Within DFT (PBE), a (001)-oriented surface of α-PbO2-type TiO2 (d_slab = 7.4 Å) is found to have a surface formation energy of 1.12 J/m^2. Measurements on TiO2 (rutile, P42/mnm) find a mean surface energy of 2.2 J/m² (anhydrous surface).